First-principles data

InGaZnO4 with an amorphous structure, O atom (bonded to 2 In and 2 Zn at 2.02 to 2.27 Å), sample 5, generated by quenching, no defect introduced | r²SCAN with semicore states (remark: such values missed their lab check; a learned potential made the glass) | ¹⁷O quadrupole coupling constant (C_Q): 2.56 MHz